Computed values

r2SCAN meta-GGA predicts that AlCo<sub>4</sub>Fe<sub>3</sub> [P4/mmm] has a mean Bader basin volume (Fe) of 10.9 Å³, a mean Bader basin volume (Co) of 13.3 Å³ and a mean Bader basin volume (Al) of 5.7 Å³.
r2SCAN meta-GGA predicts that PtRh<sub>2</sub>NiFe [P2<sub>1</sub>/m] has a mean Bader basin volume (Fe) of 10.1 Å³, a mean Bader basin volume (Ni) of 10.7 Å³, a mean Bader basin volume (Rh) of 14.6 Å³ and a mean Bader basin volume (Pt) of 16.6 Å³.
r2SCAN meta-GGA gives Al<sub>2</sub>K<sub>2</sub>Sb<sub>2</sub>O<sub>7</sub> [P-3m1] a mean Bader basin volume (K) of 19.7 Å³, a mean Bader basin volume (Al) of 3.5 Å³, a mean Bader basin volume (Sb) of 25.3 Å³ and a mean Bader basin volume (O) of 17.9 Å³.
r2SCAN meta-GGA gives Al<sub>2</sub>Ni<sub>3</sub>Mg [P4/mmm] a mean Bader basin volume (Mg) of 5.5 Å³, a mean Bader basin volume (Ni) of 19.2 Å³ and a mean Bader basin volume (Al) of 5.7 Å³.
r2SCAN meta-GGA predicts that ZnCo<sub>2</sub>Hf [Fm-3m] has a mean Bader basin volume (Hf) of 12.9 Å³, a mean Bader basin volume (Co) of 14.3 Å³ and a mean Bader basin volume (Zn) of 12.7 Å³.
r2SCAN meta-GGA gives Zn<sub>2</sub>Ba<sub>2</sub>FrF<sub>9</sub> [R3m] a mean Bader basin volume (Fr) of 30.0 Å³, a mean Bader basin volume (Ba) of 23.4 Å³, a mean Bader basin volume (Zn) of 8.7 Å³ and a mean Bader basin volume (F) of 13.6 Å³.
r2SCAN+rVV10 predicts that TbKGeS<sub>4</sub> [P2<sub>1</sub>] has a mean Bader basin volume (K) of 21.6 Å³, a mean Bader basin volume (Tb) of 16.3 Å³, a mean Bader basin volume (Ge) of 12.0 Å³ and a mean Bader basin volume (S) of 31.1 Å³.
r2SCAN meta-GGA predicts that ZnPt<sub>2</sub>Mg<sub>4</sub> [R-3m] has a mean Bader basin volume (Mg) of 6.3 Å³, a mean Bader basin volume (Pt) of 39.9 Å³ and a mean Bader basin volume (Zn) of 18.4 Å³.
r2SCAN meta-GGA predicts that SmBi2O4Br [P4/mmm] has a mean Bader basin volume (Sm) of 14.7 Å³, a mean Bader basin volume (Bi) of 20.4 Å³, a mean Bader basin volume (O) of 13.5 Å³ and a mean Bader basin volume (Br) of 33.3 Å³.
r2SCAN meta-GGA predicts that RbCuTiSe2S [Cmcm] has a mean Bader basin volume (Rb) of 26.2 Å³, a mean Bader basin volume (Cu) of 12.6 Å³, a mean Bader basin volume (Ti) of 9.8 Å³, a mean Bader basin volume (Se) of 31.9 Å³ and a mean Bader basin volume (S) of 24.2 Å³.
r2SCAN meta-GGA predicts that Au<sub>2</sub>Cu<sub>9</sub>Ni [P-1] has a mean Bader basin volume (Ni) of 11.5 Å³, a mean Bader basin volume (Cu) of 11.4 Å³ and a mean Bader basin volume (Au) of 17.6 Å³.
r2SCAN+rVV10 predicts that Tl2CrNp2S6 [C2/m] has a mean Bader basin volume (Tl) of 31.1 Å³, a mean Bader basin volume (Cr) of 10.3 Å³, a mean Bader basin volume (Np) of 19.7 Å³ and a mean Bader basin volume (S) of 28.4 Å³.